First-principles data

Compound & Case & Method & Remark & Result \\
\hline
methylated a-SiO$_{2}$ (SiOCH model) with 2.8 Si-CH$_{3}$ and 1.4 OH per nm² & reaction O-[C3H9Si]* + Ir(acac)3 → O-Ir(acac)2* + [C3H9Si]acac (Ir(acac)3 = tris(acetylacetonato)iridium) at a full inhibitor layer of (dimethylamino)trimethylsilane (bound by SiMe3(NMe2) + H* → SiC3H9* + C2H7N; 0.7 per nm²), surface cell area 1.45 nm² & rev-vdW-DF2//r²SCAN+rVV10 & not checked against measurements; crowded by its periodic images; from a constrained structure, not a true saddle; one patch of a glass that a learned potential made; the slab may have a lower form & activation barrier from the adsorbed state 4.21 eV \\
clean Si(001)-(2×1) apart from the reaction site & reaction AsHC(CH3)3* → AsH* + H* + CH2C(CH3)2(g) (β-hydride elimination; the group's β H atom goes to a surface Si atom that is two bonds from its site) at the two atoms of one dimer (Si-AsHC(CH3)3 and Si-H), 2.36 nm² supercell & r²SCAN+rVV10 & not checked against measurements; a bare dimer is flat rather than buckled in some state & activation energy 1.40 eV; E$_{a}$,rev (from adsorbed products) 0.53 eV \\